Computed values

formula; space group; case; theory; remark; result
ordered Hf₀.₅Zr₀.₅O₂; Pc; pair made of a substitutional La impurity at the Hf site and a substitutional Ta impurity at the Hf site, polar orthorhombic phase, Hf and Zr in alternate (001) planes, charge -1, spin 1/2, about C1 symmetry, nucleus: Zr with 7 O at 2.04 to 2.26 Å, 3.45 Å from the atom with the most spin; DD-PBE0 on HSE06 geometries; -; spin density integrated over the atom's Voronoi cell 0.012 electrons
HfO₂ (hafnium oxide); Pca2₁; pair made of a substitutional Sr impurity at the Hf site and an O monovacancy, charge +1, spin 1/2, on the O site with 3 Hf at a mean 2.10 Å, about C1 symmetry, nucleus: Hf with 8 O at 2.05 to 2.81 Å, 2.81 Å from the atom with the most spin; DD-PBE0 on HSE06 geometries; "this charge is never the stable one; the electron may be partly the host's own"; spin density integrated over the atom's Voronoi cell -0.007 electrons
zincblende Si₀.₅Ge₀.₅; F4̄3m; substitutional Zn impurity at the Si site, an ordered alloy, charge 0, spin 1, about C3v symmetry, nucleus: Si with 4 Ge at 2.40 Å, 6.04 Å from the atom with the most spin, mean of 6 alike; PBEsol on HSE06 geometries; probably depends on the cell's size; spin density integrated over the atom's Voronoi cell 0.014 electrons
diamond cubic silicon; -; pair made of substitutional In and substitutional S, charge 0, spin 1/2, about C3v symmetry, nucleus: Si with 4 Si at 2.35 to 2.37 Å, 3.76 Å from the atom with the most spin, mean of 6 alike; hybrid DFT (HSE06); probably depends on the cell's size; "spin density integrated over the atom's Voronoi cell 0.015 electrons; N_s↑ − N_s↓ in the atom's PAW sphere 0.002 electrons; spin-up minus spin-down p occupation in the atom's PAW sphere 0.002 electrons; d-orbital spin population in the atom's PAW sphere 0.001 electrons"
monoclinic zirconia; P2₁/c; pair made of a substitutional Cl impurity at the O site and a substitutional F impurity at the O site, charge +1, spin 1/2, on the O site with 3 Zr at a mean 2.09 Å and the O site with 3 Zr at a mean 2.09 Å, about C1 symmetry, nucleus: Zr with 7 O at 2.05 to 2.26 Å, 3.23 Å from the atom with the most spin; hybrid DFT (HSE06); -; "spin density integrated over the atom's Voronoi cell 0.045 electrons; N_s↑ − N_s↓ in the atom's PAW sphere 0.004 electrons; d-orbital spin population in the atom's PAW sphere 0.035 electrons; N_f↑ − N_f↓ in the atom's PAW sphere 0.001 electrons"
hexagonal lanthanum oxide; -; pair made of a substitutional Y impurity at the La site and a native O interstitial, charge -1, spin 1/2, about Cs symmetry, nucleus: La with 8 O at 2.37 to 3.21 Å, 2.39 Å from the atom with the most spin, mean of 2 alike; PBEsol on HSE06 geometries; this charge is never the stable one; spin density integrated over the atom's Voronoi cell -0.007 electrons
3C-SiC; F-43m; B on C's site next to P on Si's site, 3C polytype, charge +1, spin 1/2, about Cs symmetry, nucleus: P with 3 C at 1.83 Å and 1 B at 1.86 Å, part of the defect, 1.86 Å from the atom with the most spin; PBEsol on HSE06 geometries; probably depends on the cell's size; spin density integrated over the atom's Voronoi cell 0.007 electrons
C (carbon); Fd3̄m; substitutional Mo, charge -1, spin 1/2, about D2d symmetry, nucleus: Mo with 12 C at 1.86 to 2.59 Å, part of the defect and with the most spin; DD-PBE0 on HSE06 geometries; -; spin density integrated over the atom's Voronoi cell 0.708 electrons
3C-gallium phosphide; -; substitutional Hg impurity at the Ga site, charge 0, spin 1/2, about Cs symmetry, nucleus: Ga with 4 P at 2.34 to 2.37 Å, 2.34 Å from the atom with the most spin, mean of 2 alike; PBEsol on HSE06 geometries; "probably depends on the cell's size; sensitive to the k-mesh"; spin density integrated over the atom's Voronoi cell 0.005 electrons
ZB indium phosphide; -; pair made of a substitutional B impurity at the In site and a H interstitial, charge 0, spin 1/2, about C3v symmetry, nucleus: In with 4 P at 2.55 to 2.56 Å, 6.29 Å from the atom with the most spin, mean of 3 alike; PBEsol on HSE06 geometries; this charge is never the stable one; spin density integrated over the atom's Voronoi cell 0.007 electrons
wurtzite aluminum nitride; -; pair made of a substitutional Hf impurity at the Al site and a substitutional Y impurity at the Al site, charge 0, spin 1/2, about C1 symmetry, nucleus: Y with 5 N at 2.16 to 2.99 Å, part of the defect, 3.1 Å from the atom with the most spin; r2SCAN on HSE06 geometries; -; spin density integrated over the atom's Voronoi cell 0.211 electrons
α-Al2O3; R-3c; Ta on Al's site, charge -1, spin 3/2, about C3 symmetry, nucleus: Ta with 6 O at 2.11 to 2.16 Å, part of the defect and with the most spin; r2SCAN on HSE06 geometries; -; spin density integrated over the atom's Voronoi cell 2.038 electrons